Simulation summary

low-density non-crystalline InGaZnO4 (mass density 5.53 g/cm³), Ga atom (bonded to 4 O; 3.19 Å from the defect) at interstitial H (charge +1; as a hydroxyl; nearest metals Zn at 2.3 Å, Ga at 2.4 Å, Zn at 2.8 Å, Zn at 2.9 Å and Zn at 3.1 Å) by LAK on r2SCAN geometries (remark: such values missed their lab check; a learned potential made the glass; the sign means little, as η is near 1) -> C_Q (e²qQ/h) of ⁷¹Ga -8.7 MHz
reaction Ru(Me-amd)2(CO)2* → Ru(CH3NC(CH3)NCH2)(Me-amd)(CO)2* + H* on Ru(10-11), Me-amd: N,N'-dimethylacetamidinate by rev-vdW-DF2 (remark: this method puts whole depositions too far uphill) -> reaction energy with each species adsorbed separately -0.61 eV
gaseous IrH(CO)4, name: tetracarbonylhydridoiridium by ωB97M-V//ωB97X-D3(BJ) -> C 2p character of the added electron's orbital in the geometry-optimised anion 46 %, O 2p character of the added electron's orbital in the geometry-optimised anion 24 %, Ir 5d character of the added electron's orbital in the geometry-optimised anion 10 %, H 1s character of the added electron's orbital in the geometry-optimised anion 9 %, C 2s character of the added electron's orbital in the geometry-optimised anion 5 %, excess-electron orbital weight outside the occupied free-atom shells (relaxed anion) 5 %
orthorhombic HfO2 (Pca2_1), phosphorus-on-hafnium substitution (P(Hf)), with the pure elements as reservoirs by hybrid DFT (HSE06) (remark: a hybrid suits this metal reservoir poorly; not checked against measurements) -> defect formation energy E^f for a mid-gap Fermi level 6.90 eV, preferred defect charge q with the electron chemical potential at mid-gap 1 e, formation energy in the +1 charge state with the Fermi level at the valence band maximum 3.86 eV, formation energy in the -1 charge state with the Fermi level at the valence band maximum 10.53 eV
amorphous multicomponent oxide with In, Ga and Zn cations in a mole ratio of 4:2:3, O atom (neighbours In at 2.06 Å (which has 5 O), In at 2.17 Å (6 O), Zn at 2.17 Å (5 O), In at 2.18 Å (6 O)), defect-free, quenched sample 6 by r2SCAN ΔSCF (remark: not checked against measurements; a learned potential made the glass) -> XPS chemical shift ΔE_b of the O 1s level relative to its mean in the defect-free film -0.14 eV
trimethylsilylated α-cristobalite SiO2(101) (2.4 OSiMe3/nm², 2.4 OH/nm²), C atom (bonded to 3 H and Al; one of 2 alike) of intact adsorbed AlMe2Cl, coverage 0.61 per nm² by HSE06 ΔSCF on r2SCAN+rVV10 geometries (remark: its lab check passed, but had no case like this; one of several forms of this termination) -> binding energy E_b of the carbon 1s level with respect to the vacuum level of the surface without adsorbates (calibrated to one measured line) 288.06 eV
a-Ga-Zn-O (cation ratio Ga:Zn = 1:5), Ga atom (bonded to 4 O; 3.69 Å from the defect) at interstitial H (charge -1; as H on metal; nearest metals Zn at 1.6 Å, Zn at 1.7 Å, Zn at 2.2 Å, Zn at 2.8 Å and Zn at 3.2 Å) by DFT (r2SCAN) (remark: such values missed their lab check; a learned potential made the glass; usually not the lowest form at this charge; includes a lasting rearrangement of the glass) -> C_Q (e²qQ/h) of ⁷¹Ga 17.7 MHz, EFG asymmetry parameter η 0.44
pair of neutral S and Fe atoms in vacuum, lowest electronic state found, relative to the separate atoms by scalar-relativistic r2SCAN (remark: not checked against measurements) -> interaction energy at a separation of 0.2 Å 7956.7 eV, interaction energy at a separation of 0.25 Å 5037.9 eV, interaction energy at a separation of 0.3 Å 3292.2 eV, interaction energy at a separation of 0.35 Å 2235.6 eV, interaction energy at a separation of 0.4 Å 1560.9 eV, interaction energy at a separation of 0.45 Å 1117.6 eV
Cl atom adsorbed on bare TaC(100), coverage 0.78 per nm² by r2SCAN+rVV10 -> surface deformation energy 0.47 eV, adsorbate-surface interaction energy relative to the deformed fragments -4.52 eV, ΔE_c,nl on adsorption (nonlocal dispersion term) -0.12 eV, adsorption ΔZPE 0.03 eV, maximum harmonic frequency of the adsorbate 302 cm-1
gas-phase dissociative ionization e⁻ + GeMe(OMe) → GeMe + OCH3⁺ (rearranged) + 2 e⁻ by ωB97M-V//ωB97X-D3(BJ) (remark: not checked against measurements) -> thermodynamic threshold energy at 0 K 10.99 eV
fcc Cu(111) / Y-terminated CrB-type YSi(010) junction, listed from the bottom up, matched at 6:2 surface cells, strained by up to 1.1%, close-packed rows parallel by DFT-PBEsol (remark: the same calculation in r2SCAN missed its lab check; an idealized interface) -> work of adhesion between lower Cu and upper YSi 2.14 J/m²
the reaction MoCl* → Mo* + Cl* on Mo(110) precovered with 6.2 I per nm², 1.12 nm² cell by harmonic transition-state theory on rev-vdW-DF2 (remark: this method missed its lab check on clean surfaces' barriers; the barrier may be too high, as the path starts above the reactants' lowest state) -> log10(k_1/s⁻¹), forward step, T = 200 °C 5.3, log10(k_1/s⁻¹), forward step, T = 300 °C 6.4, log10(k_1/s⁻¹), forward step, T = 400 °C 7.2, log10 of the reverse rate constant in s⁻¹ at 300 °C, per site at unit coverages 4.8
gas-phase reaction SnH3(SMe) → SnH2 + MeSH by ωB97M(2)//PBE0-D3(BJ) (remark: not checked against measurements) -> heat of reaction at 298 K (ΔH, negative if exothermic) 129.3 kJ mol⁻¹
SiH3SiH2 on Si-terminated CoSi2(111) with a preadsorbed SiCl density of 5.4 × 10¹⁴ cm⁻², 1.12 nm² cell by RPBE//rev-vdW-DF2 (remark: the same calculation in rev-vdW-DF2 missed its lab check on clean surfaces) -> ΔE_form (ref. SiH4(g) and H2(g)) 0.26 eV
the reaction Zn(iPr-amd)(C2H5)* → Zn(C2H5)* + iPr-amd* on Cu(111), iPr-amd: N,N'-diisopropylacetamidinate by rev-vdW-DF2 -> Zn-N bond length in the transition state (breaking bond) 2.48 angstrom, magnitude of the imaginary frequency at the transition state in the rigid-slab approximation 39 cm-1, net atomic Bader charges summed over the adsorbate in the transition state -0.19 e, ΔE_ZPE‡ for the forward reaction 0.02 eV
a free-standing (100) film of 2 cation layers cut from polar orthorhombic (Pca21) Hf0.5Zr0.5O2, polar axis c, Hf and Zr in alternate planes, in-plane lattice relaxed, with areas as cut, bare, faces named by its polarization as cut by r2SCAN on r2SCAN+rVV10 geometries (remark: not checked against measurements) -> energy of the parent bulk crystal relative to the bulk monoclinic (P21/c) phase 54.6 meV per cation